DFT (r2SCAN) run on TiCr2B2 (space group I4/mmm) finished: plasma frequency ω_p = 4.73 eV, rms electron group velocity at E_F = 4.85 ×10⁵ m/s, product of resistivity and mean free path = 11.1 ×10⁻¹⁶ Ω m², ħω_p,min = 4.44 eV, ħω_p (max) = 4.87 eV, ρ_0λ along the best axis = 10.3 ×10⁻¹⁶ Ω m²
DFT (r2SCAN) run on NbCoRuIn (space group F-43m) finished: plasma frequency ω_p = 2.68 eV, rms electron group velocity at E_F = 3.18 ×10⁵ m/s, product of resistivity and mean free path = 23.6 ×10⁻¹⁶ Ω m²
DFT (r2SCAN) run on Y8Si3PS4 (space group R-3m, no. 166) finished: plasma frequency ω_p = 2.90 eV, rms electron group velocity at E_F = 6.39 ×10⁵ m/s, product of resistivity and mean free path = 38.4 ×10⁻¹⁶ Ω m², ħω_p,min = 2.82 eV, ħω_p (max) = 2.94 eV, ρ_0λ along the best axis = 36.7 ×10⁻¹⁶ Ω m²
DFT (r2SCAN) run on ScMgAl (space group P6_3/mmc, no. 194) finished: plasma frequency ω_p = 3.09 eV, rms electron group velocity at E_F = 5.11 ×10⁵ m/s, product of resistivity and mean free path = 29.3 ×10⁻¹⁶ Ω m², ħω_p,min = 2.90 eV, ħω_p (max) = 3.43 eV, ρ_0λ along the best axis = 25.6 ×10⁻¹⁶ Ω m²